Computed values

V_Ga near the interface of SiO2 on polar Al0.25Ga0.75N surfaces, 1.2 Å into the Al0.25Ga0.75N from interface 2, the N face, (000-1), of Al0.25Ga0.75N against SiO2, at a site bonded to 4 N, Fermi level at the VBM of Al0.25Ga0.75N, against α-Ga; HSE06 hybrid DFT (remark: one site in one model; the defect moves or rebonds away from this site; includes a wider rearrangement of the stack; not converged with the cell's size; a hybrid's energy for a metal is a doubtful reference; not checked against measurements); defect formation energy in charge state +4: 0.83 eV; defect formation energy in charge state +3: 1.07 eV
diffusion of the pair of substitutional Si and a vacancy on Ni sites along the Σ7 (321)[-111] symmetric tilt grain boundary in CsCl-type NiAl; RPBE (remark: not checked against measurements; the defect's lowest form includes an antisite, and might come apart); defect segregation energy with respect to bulk NiAl (negative = bound): -1.14 eV
ferroelectric orthorhombic hafnium dioxide, Zr(Hf)–H(i) center, charge +1, C1 symmetry, local vibrational mode: the highest of 3, mainly a stretch of O-H; r2SCAN meta-GGA; KE(defect H)/KE(mode): 0.94; squared amplitude of the normalised mass-weighted eigenvector on one O atom at a distance of 0.97 Å from the defect H: 0.06
AlN (aluminium nitride), point defect Pt(Al), spin state with total moment 2 μB for defect charge +1 and 3 μB for defect charge 0; r²SCAN + one-dimensional multiphonon theory with HSE06 coupling (remark: depends on where the coupling is taken; such values missed their lab check badly, and real capture can be far faster); hole capture cross section by direct multiphonon emission at 300 K for the defect in charge state 0: 4e-15 cm²